Q: What does DFT-PBE give for the (112̄0) surface of AgAl in R3̄m, rhombohedral (slab thickness = 5.9 Å)?
A: The average nearest-neighbour interatomic distance is 2.666 Å, the distance between the top and bottom atomic planes of the slab is 4.343 Å and the shortest interatomic distance is 2.638 Å.

Task: estimate the DFT-PBE result for the (010) surface of wolframite-type indium orthovanadate (slab thickness = 17.2 Å).
Answer: average nearest-neighbour interatomic distance 1.831 Å, distance between the top and bottom atomic planes of the slab 15.87 Å and shortest interatomic distance 1.715 Å

Task: estimate the DFT-PBEsol result for the (110) surface of zinc-blende ZnTe (slab thickness = 13.0 Å).
Answer: average nearest-neighbour interatomic distance 2.594 Å, distance between the top and bottom atomic planes of the slab 11.13 Å and shortest interatomic distance 2.573 Å

Task: estimate the DFT (r2SCAN) result for the (112̄0) surface of HfSiC₂ in R3m, rhombohedral (slab thickness = 6.6 Å).
Answer: average nearest-neighbour interatomic distance 1.913 Å, distance between the top and bottom atomic planes of the slab 5.251 Å and shortest interatomic distance 1.811 Å

Q: What does DFT-PBEsol give for the (112̄0) surface of AgCuAl₃ in P3m1, trigonal (slab thickness = 8.4 Å)?
A: The average nearest-neighbour interatomic distance is 2.524 Å, the distance between the top and bottom atomic planes of the slab is 6.709 Å and the shortest interatomic distance is 2.445 Å.

Q: What does DFT-PBE give for a (10-10) film of palladium (about 14 Å thick, with rhodium in place of the outermost palladium)?
A: The average nearest-neighbour interatomic distance is 2.702 Å, the thickness t measured between outermost atomic centres is 12.18 Å and the separation between a replacement atom and the closest atom in the rest of the thin film is 2.625 Å.

Task: estimate the DFT-PBEsol result for a (100) film of TiGeSb (about 7 Å thick, with lutetium in place of the outermost antimony).
Answer: average nearest-neighbour interatomic distance 2.664 Å, thickness t measured between outermost atomic centres 6.008 Å and separation between a replacement atom and the closest atom in the rest of the thin film 2.802 Å

Q: What does PBE+D3(BJ) give for a sheet of LaYTe₆ in Amm2, orthorhombic (1L nanosheet)?
A: The average nearest-neighbour interatomic distance is 3.128 Å, the thickness t measured between outermost atomic centres is 9.261 Å and the unit-cell parameter a is 4.330 Å.

Q: What does DFT-PBEsol give for the (100) surface of Mg5S4Te in I-4m2 (4.1 Å film)?
A: The average nearest-neighbour interatomic distance is 2.398 Å, the distance between the top and bottom atomic planes of the slab is 4.170 Å and the shortest interatomic distance is 2.339 Å.

Task: estimate the DFT-PBEsol result for the (010) surface of InGaAlSb₃ in Imm2, orthorhombic (slab thickness = 6.7 Å).
Answer: average nearest-neighbour interatomic distance 2.698 Å, distance between the top and bottom atomic planes of the slab 5.093 Å and shortest interatomic distance 2.654 Å

Task: estimate the DFT-PBE result for the (110) surface of Sc₂Ta₂GaAs in F222, orthorhombic (slab thickness = 6.8 Å).
Answer: average nearest-neighbour interatomic distance 2.715 Å, distance between the top and bottom atomic planes of the slab 5.524 Å and shortest interatomic distance 2.638 Å

Task: estimate the DFT-PBEsol result for the (112̄0) surface of Li₄Ag₂PbBi in R3m, rhombohedral (slab thickness = 7.1 Å).
Answer: average nearest-neighbour interatomic distance 2.726 Å, distance between the top and bottom atomic planes of the slab 5.160 Å and shortest interatomic distance 2.616 Å

Q: What does PBE+D3(BJ) give for a sheet of Bi4AsTe4Cl in C2/m (1 layer)?
A: The average nearest-neighbour interatomic distance is 3.019 Å, the thickness t measured between outermost atomic centres is 7.302 Å, the unit-cell parameter a is 4.258 Å and the b lattice parameter is 7.383 Å.

Task: estimate the DFT-PBEsol result for the (101̄0) surface of NiPt in R3̄m, rhombohedral (slab thickness = 5.4 Å).
Answer: average nearest-neighbour interatomic distance 2.498 Å, distance between the top and bottom atomic planes of the slab 4.564 Å and shortest interatomic distance 2.428 Å

Q: What does DFT-PBEsol give for the (001) surface of B20 nickel monosilicide in P2₁3, cubic (slab thickness = 6.7 Å)?
A: The average nearest-neighbour interatomic distance is 2.298 Å, the distance between the top and bottom atomic planes of the slab is 5.300 Å and the shortest interatomic distance is 2.267 Å.

Q: What does DFT-PBE give for the (100) surface of Hf₃NbN₄ in C2/m, monoclinic (slab thickness = 10.4 Å)?
A: The average nearest-neighbour interatomic distance is 2.154 Å, the distance between the top and bottom atomic planes of the slab is 9.850 Å and the shortest interatomic distance is 1.988 Å.